Calculated properties

compound  symmetry  system  method  result
In2AlAsSe3  Cm  -  a learned potential, harmonic, on a structure that the potential relaxed and DFT didn't  frequency of the softest zone-centre optic mode with a machine-learning interatomic potential (negative when imaginary) 42 cm^-1; highest Γ-point phonon frequency without LO-TO splitting (machine-learning potential) 425 cm^-1; minimum phonon frequency over cell-doubling q-points with a machine-learned interatomic potential (negative values denote imaginary frequencies) 32 cm^-1; frequency of the most unstable phonon mode with a machine-learned interatomic potential (negative, or 0 if all modes are stable) 0 cm^-1; highest phonon frequency from a machine-learned interatomic potential 438 cm^-1; ⟨ωph⟩ (ML potential) 169 cm^-1
Sr(N₃)₂  Fddd, #70  -  Boltzmann equation in the hybrid HSE06  HSE06 average phonon linewidth-to-frequency ratio at 300 K 8.5 %
Ca2Pd4As3  I-4m2  (116) surface  DFT (r2SCAN)  surface formation energy 0.9 J m-2
BaCa₂O₃  P3̄m1, #164  -  DFT (r2SCAN)  ε_elec from r2SCAN 3.77
Ag2AlBSe4  I-4  -  hybrid DFT (HSE06)  ω of the strongest Raman line (ω > 50 cm⁻¹, HSE06) 183 cm^-1; absolute Raman efficiency of the dominant line above 50 cm⁻¹ at the HSE06 level 563.3 10⁻⁹ per cm and steradian; total Raman scattering efficiency above 50 cm⁻¹ (HSE06, LO modes excluded) 1771.4 10⁻⁹ per cm and steradian; integrated intensity of the strongest Raman mode normalized to the total spectral area, calculated with HSE06 32 %; highest Γ-point phonon frequency without LO–TO splitting (HSE06) 564 cm^-1
La2CuSb4  P-4m2  dilute Al solute  r2SCAN+rVV10  E_sol(Al_Cu) -0.30 eV; enthalpy of solution of Al substituting for Cu at the solubility limit 0.08 eV; misfit volume of substitutional aluminum on the copper sublattice 8.4 Å3
Sc₂SnO₅  Amm2, #38  -  DFT (r2SCAN)  ΔHf -3.1 eV per atom
Fe₆Ga₂Al  C2/m, #12  -  DFT (r2SCAN)  density 7.39 g/cm³; E_hull (compound itself excluded from the hull) 35 meV per atom; E_coh per atom 4.26 eV per atom; density of states at the Fermi level 0.32 per eV per atom
BiSc₆Se₅  C2/m, #12  -  DFT (r2SCAN)  electrical resistivity at 300 K 76 μΩ cm
Zr₃Re₂Ga  P3̄m1, #164  -  DFT (r2SCAN)  density 10.93 g/cm³; density of states at the Fermi level 0.40 per eV per atom
LuVO₃ perovskite  -  -  r2SCAN+U with the gap of HSE06, with independent particles  extinction coefficient k of the film at 193 nm 0.38; real part of the film's complex refractive index at 193 nm 2.48
NdGeSi  Imma, #74  -  DFT (r2SCAN)  ΔHf -0.6 eV per atom
Ag2InGaO4  P-3m1  -  DFT (r2SCAN)  ΔHf -1.3 eV per atom
La₃Sn₇  Cmmm, #65  -  DFT (r2SCAN)  G 30 GPa; Young's modulus E 77 GPa
SrPbGeO5  P-1  temperature: 300  DFT (r2SCAN)  c-axis lattice thermal conductivity at 300 K from the Boltzmann transport equation with r2SCAN 1.39 W/mK
TeSe₂  P3̄m1, #164  -  r2SCAN+rVV10  density 5.76 g/cm³; E_coh per atom 2.64 eV per atom